Au4 Si1 [C222_1]; r2SCAN; CIELAB lightness: 84; a*: -1; colour coordinate b*: 8; CIELAB chroma C*: 8
La1 P1 Rh2 Sn1 [P4/nmm]; r2SCAN; average net Bader charge per La atom: 1.59 e; average net Bader charge per Rh atom: -0.63 e; average net Bader charge per Sn atom: 0.13 e; average net Bader charge per P atom: -0.46 e